Simulation summary

a-Ga-Zn-O (cation ratio Ga:Zn = 1:1), O atom (neighbours Zn at 1.89 Å (which has 3 O), Zn at 1.91 Å (3 O), Zn at 1.95 Å (4 O), Zn at 2.13 Å (4 O); 2.73 Å from the defect) at an O vacancy (charge +2; the missing O was bonded to 1 Ga and 2 Zn; nearest metals Ga at 2.3 Å, Zn at 2.4 Å, Zn at 2.9 Å, Ga at 2.9 Å and Ga at 3.1 Å); r²SCAN with a full core hole (remark: such values missed their lab check; a learned potential made the glass); oxygen K-edge absorption threshold shift ΔE relative to the same atom in the absence of the defect -0.09 eV; O K-edge XAS centroid shift vs. the same atom in the defect-free structure -0.06 eV
a-In-Ga-O (cation ratio In:Ga = 1:1), O atom (neighbours Ga at 2.01 Å (which has 5 O), In at 2.16 Å (5 O), In at 2.24 Å (4 O), In at 2.34 Å (6 O); 2.62 Å from the defect) at an O vacancy (charge +2; the missing O was bonded to 2 In and 1 Ga; nearest metals In at 2.3 Å, In at 2.4 Å, Ga at 3.3 Å, In at 3.4 Å and In at 3.6 Å); r²SCAN with half a core hole (remark: such values missed their lab check; a learned potential made the glass); oxygen K-edge absorption threshold shift ΔE relative to the same atom in the absence of the defect -0.64 eV; O K-edge XAS centroid shift vs. the same atom in the defect-free structure -0.36 eV
amorphous In-Ga-Zn oxide (In:Ga:Zn = 2:1:1), O atom (of a hydroxyl; neighbours In at 2.08 Å (which has 6 O), In at 2.29 Å (6 O), In at 2.51 Å (7 O); H at 0.982 Å; 0.98 Å from the defect) at interstitial H (charge +1; as a hydroxyl; nearest metals Zn at 2.5 Å, In at 2.5 Å, Ga at 2.7 Å, In at 2.7 Å and In at 2.9 Å); r²SCAN with a full core hole (remark: such values missed their lab check; a learned potential made the glass; includes a lasting rearrangement of the glass); oxygen K-edge absorption threshold shift ΔE relative to the same atom in the absence of the defect 1.84 eV; O K-edge XAS centroid shift vs. the same atom in the defect-free structure 0.84 eV
amorphous In-Ga-Zn oxide (In:Ga:Zn = 1:2:1), O atom (neighbours Ga at 1.81 Å (which has 4 O), Zn at 1.87 Å (3 O), In at 2.08 Å (5 O); 2.71 Å from the defect) at an O vacancy (charge 0; the missing O was bonded to 1 In, 1 Ga and 1 Zn; nearest metals Ga at 1.7 Å, In at 1.8 Å, Zn at 1.9 Å, Ga at 3.7 Å and In at 4.0 Å); LAK with a full core hole on r²SCAN geometries (remark: such values missed their lab check; a learned potential made the glass); oxygen K-edge absorption threshold shift ΔE relative to the same atom in the absence of the defect 0.04 eV; O K-edge XAS centroid shift vs. the same atom in the defect-free structure 0.01 eV
InGaZnO4 (amorphous, quench rate = 3 K/ps), O atom (of those within 4 Å) whose 1s level changes most at an O vacancy (charge +2); r²SCAN with half a core hole (remark: such values missed their lab check; a learned potential made the glass; some sites aren't minima in HSE06; some sites include a lasting rearrangement of the glass); shift in the O K-edge absorption threshold from that of the same atom with no defect, average of the 4 sites with bonds to 2 indium and 2 gallium atoms 0.28 eV; mean change in the O K-edge absorption threshold of each atom on introducing the defect, over the 5 O atoms bonded to 2 In, 1 Ga and 1 Zn 0.27 eV; site-matched ΔE0 of the O K edge onset relative to the pristine host, averaged over 3 sites bonded to 3 In -0.68 eV; mean change in the O K-edge absorption threshold of each atom on introducing the defect, over the 3 O atoms bonded to 1 In, 2 Ga and 1 Zn 0.38 eV; mean change in the O K-edge absorption threshold of each atom on introducing the defect, over the 4 O atoms bonded to 1 In, 1 Ga and 1 Zn -0.45 eV; mean change in the O K-edge absorption threshold of each atom on introducing the defect, over the 4 O atoms bonded to 1 In, 1 Ga and 2 Zn -0.20 eV
a-In-Zn-O (cation ratio In:Zn = 5:1), O atom (of a hydroxyl; neighbours In at 2.15 Å (which has 5 O), In at 2.23 Å (5 O), In at 2.44 Å (6 O); H at 0.983 Å; 0.98 Å from the defect) at interstitial H (charge +1; as a hydroxyl; nearest metals In at 2.6 Å, In at 2.8 Å, In at 2.9 Å, In at 2.9 Å and In at 3.1 Å); r²SCAN with half a core hole (remark: such values missed their lab check; a learned potential made the glass); oxygen K-edge absorption threshold shift ΔE relative to the same atom in the absence of the defect 2.36 eV; O K-edge XAS centroid shift vs. the same atom in the defect-free structure 1.45 eV
a-InGaZnO (In:Ga:Zn = 1:3:2), O atom (neighbours Ga at 1.85 Å (which has 4 O), Ga at 1.88 Å (4 O), Zn at 1.96 Å (4 O); 3.54 Å from the defect) at an O vacancy (charge 0; the missing O was bonded to 1 Ga and 3 Zn; nearest metals Zn at 1.2 Å, Ga at 1.4 Å, Zn at 3.0 Å, Zn at 3.2 Å and Ga at 3.2 Å); LAK with a full core hole on r²SCAN geometries (remark: such values missed their lab check; a learned potential made the glass; includes a lasting rearrangement of the glass); oxygen K-edge absorption threshold shift ΔE relative to the same atom in the absence of the defect -0.10 eV; O K-edge XAS centroid shift vs. the same atom in the defect-free structure 0.33 eV
amorphous In-Zn oxide (In:Zn = 2:1), O atom (neighbours Zn at 1.83 Å (which has 3 O), Zn at 1.97 Å (5 O), In at 2.04 Å (4 O); 2.59 Å from the defect) at an O vacancy (charge +2; the missing O was bonded to 1 In and 3 Zn; nearest metals Zn at 1.9 Å, Zn at 2.3 Å, Zn at 2.4 Å, In at 2.5 Å and In at 3.3 Å); r²SCAN with half a core hole (remark: such values missed their lab check; a learned potential made the glass); oxygen K-edge absorption threshold shift ΔE relative to the same atom in the absence of the defect 0.14 eV; O K-edge XAS centroid shift vs. the same atom in the defect-free structure -0.30 eV
amorphous Ga-Zn oxide (Ga:Zn = 5:1), O atom (neighbours Ga at 1.80 Å (which has 4 O), Ga at 1.84 Å (3 O); 2.34 Å from the defect) at an O vacancy (charge 0; the missing O was bonded to 3 Ga; nearest metals Ga at 1.2 Å, Ga at 1.7 Å, Ga at 2.6 Å, Ga at 3.1 Å and Ga at 3.1 Å); r²SCAN with half a core hole (remark: such values missed their lab check; a learned potential made the glass; includes a lasting rearrangement of the glass); oxygen K-edge absorption threshold shift ΔE relative to the same atom in the absence of the defect -1.10 eV; O K-edge XAS centroid shift vs. the same atom in the defect-free structure -0.73 eV
a-InGaZnO (In:Ga:Zn = 5:1:3), O atom (of those within 4 Å) whose 1s level changes most at an O vacancy (charge +2); r²SCAN with a full core hole (remark: such values missed their lab check; a learned potential made the glass; some sites aren't minima in HSE06; some sites include a lasting rearrangement of the glass); O K-edge onset shift relative to the same atom without the defect, averaged over 27 sites -0.20 eV; O K-edge absorption onset shift relative to the same atom without the defect, minimum over 27 sites -0.90 eV; defect-induced shift of the O K-edge XAS onset for the same atom (highest of 27 sites) 0.56 eV; 1σ scatter of the energy shift of the O K-edge XAS onset over 27 sites 0.38 eV; shift in the O K-edge absorption threshold from that of the same atom with no defect, average of the 6 sites with bonds to 2 indium and 2 zinc atoms -0.33 eV; shift in the O K-edge absorption threshold from that of the same atom with no defect, average of the 5 sites with bonds to 3 indium and 1 zinc atoms -0.01 eV
a-InGaZnO (In:Ga:Zn = 5:1:6), O atom (of a hydroxyl; neighbours In at 2.18 Å (which has 5 O), In at 2.22 Å (6 O), In at 2.55 Å (6 O); H at 0.971 Å; 0.97 Å from the defect) at interstitial H (charge +1; as a hydroxyl; nearest metals In at 2.6 Å, In at 2.7 Å, In at 2.7 Å, Zn at 2.9 Å and Ga at 2.9 Å); r²SCAN with half a core hole (remark: such values missed their lab check; a learned potential made the glass; includes a lasting rearrangement of the glass); oxygen K-edge absorption threshold shift ΔE relative to the same atom in the absence of the defect 2.27 eV; O K-edge XAS centroid shift vs. the same atom in the defect-free structure 1.41 eV
a-In-Ga-O (cation ratio In:Ga = 2:1), O atom (neighbours Ga at 1.88 Å (which has 4 O), In at 2.13 Å (5 O), In at 2.23 Å (5 O), In at 2.53 Å (6 O); 1.82 Å from the defect) at an O vacancy (charge +2; the missing O was bonded to 1 In and 2 Ga; nearest metals Ga at 2.1 Å, Ga at 2.2 Å, In at 2.3 Å, Ga at 3.2 Å and In at 3.5 Å); r²SCAN with a full core hole (remark: such values missed their lab check; a learned potential made the glass); oxygen K-edge absorption threshold shift ΔE relative to the same atom in the absence of the defect 0.50 eV; O K-edge XAS centroid shift vs. the same atom in the defect-free structure -0.43 eV
amorphous In-Ga oxide (In:Ga = 1:5), O atom (neighbours Ga at 1.87 Å (which has 4 O), Ga at 1.90 Å (4 O), Ga at 2.03 Å (4 O); 2.38 Å from the defect) at an O vacancy (charge 0; the missing O was bonded to 1 In and 2 Ga; nearest metals Ga at 1.4 Å, In at 1.7 Å, Ga at 2.6 Å, Ga at 3.5 Å and Ga at 3.5 Å); LAK with a full core hole on r²SCAN geometries (remark: such values missed their lab check; a learned potential made the glass; includes a lasting rearrangement of the glass); oxygen K-edge absorption threshold shift ΔE relative to the same atom in the absence of the defect -0.03 eV; O K-edge XAS centroid shift vs. the same atom in the defect-free structure 0.13 eV
a-InGaZnO (In:Ga:Zn = 10:1:1), O atom (neighbours Ga at 1.89 Å (which has 3 O), In at 2.14 Å (5 O), In at 2.29 Å (5 O), In at 2.29 Å (6 O); 2.27 Å from the defect) at an O vacancy (charge 0; the missing O was bonded to 2 In and 1 Ga; nearest metals Ga at 1.5 Å, In at 1.6 Å, In at 2.3 Å, In at 3.2 Å and In at 3.5 Å); LAK with a full core hole on r²SCAN geometries (remark: such values missed their lab check; a learned potential made the glass); oxygen K-edge absorption threshold shift ΔE relative to the same atom in the absence of the defect -0.60 eV; O K-edge XAS centroid shift vs. the same atom in the defect-free structure -0.32 eV
amorphous In2O3, O atom (neighbours In at 2.15 Å (which has 5 O), In at 2.16 Å (6 O), In at 2.18 Å (6 O), In at 2.42 Å (5 O); 2.75 Å from the defect) at an O vacancy (charge 0; the missing O was bonded to 4 In; nearest metals In at 1.8 Å, In at 1.9 Å, In at 2.2 Å, In at 2.9 Å and In at 3.5 Å); r²SCAN with half a core hole (remark: such values missed their lab check; a learned potential made the glass; it may ionize in a larger cell); oxygen K-edge absorption threshold shift ΔE relative to the same atom in the absence of the defect -0.51 eV; O K-edge XAS centroid shift vs. the same atom in the defect-free structure -0.12 eV
amorphous Ga-Zn oxide (Ga:Zn = 1:2), O atom (of a hydroxyl; neighbours Ga at 1.92 Å (which has 4 O), Zn at 2.01 Å (4 O), Zn at 2.28 Å (5 O); H at 1.025 Å; 1.02 Å from the defect) at interstitial H (charge +1; as a hydroxyl; nearest metals Ga at 2.2 Å, Ga at 2.4 Å, Zn at 2.5 Å, Zn at 2.7 Å and Zn at 2.9 Å); r²SCAN with half a core hole (remark: such values missed their lab check; a learned potential made the glass); oxygen K-edge absorption threshold shift ΔE relative to the same atom in the absence of the defect 1.68 eV; O K-edge XAS centroid shift vs. the same atom in the defect-free structure 1.05 eV